Crystal; Space group; Method; Electron-phonon mass enhancement parameter λ
IrSiZr; #62; linear response in PBEsol; 0.57
antiperovskite Cr3GaN; -; linear response in PBEsol; 0.56
Chevrel phase LuMo6S8; -; linear response in PBEsol; 0.90